{"formula": "CH3N(CH)CH2 on Mo(110)", "xc": "rev-vdW-DF2", "nearest-neighbour C_ads–Mo_surf distance [Å]": 2.13, "nearest-neighbour N_ads–Mo_surf distance [Å]": 2.18, "max. C-N bond length (adsorbate) [Å]": 1.47}